First-principles data

## ordered NiSi₀.₂₅Ge₀.₇₅ (Pm, No. 6), -1.5% biaxial strain in the (010) plane
revTPSS results
DOS within ~0.2 eV of EF: 0.272 states/eV per atom